Formula  Case  Method  Remark  Result
In_5 on Si(111) terminated with 1 ML CH3, counted as one CH3 per top Si atom  minimum-energy surface-parallel geometry  r2SCAN+rVV10  the flat form isn't level  shortest intracluster In–In distance 2.81 Å; min. distance to a surface hydrogen atom 3.03 Å; net Bader charge of the cluster 0.10 e; cluster-projected net spin moment, Hirshfeld scheme 1.0 Bohr magnetons; cluster–support adhesion energy, E_adh (gas-phase cluster fixed in the adsorbed geometry as reference, positive for binding) 0.61 eV
4-atom In nanocluster on a single-layer 1T-HfS2 nanosheet  minimum-energy surface-parallel geometry  r2SCAN+rVV10  -  shortest intracluster In–In distance 3.70 Å; min. distance to a surface sulfur atom 2.79 Å; net Bader charge of the cluster 2.55 e; cluster-projected net spin moment, Hirshfeld scheme 0.0 Bohr magnetons; cluster–support adhesion energy, E_adh (gas-phase cluster fixed in the adsorbed geometry as reference, positive for binding) 5.73 eV